formula  space group  case  measured  functional  result
As2CoNi (11-20)  P-3m1  thickness t = 3.6 Å  -  r2SCAN  workfunction 4.97 eV
rhombohedral lanthanum aluminium oxide (11-20)  R-3c  thickness t = 10.7 Å  bulk LaAlO3 (perovskite, R-3c): band gap 5.6 eV  PBE+D3(BJ)  calculated direct band gap 3.827 eV
chalcopyrite copper indium selenide  -  substitutional Si on the In site (Si_In), on 1 of 8 sublattice sites  -  PBEsol  substitution energy 1.46 eV
4H-germanium (0001)  -  20.0-Å-thick slab passivated with hydrogen  -  MS2  VBM depth below vacuum 4.52 eV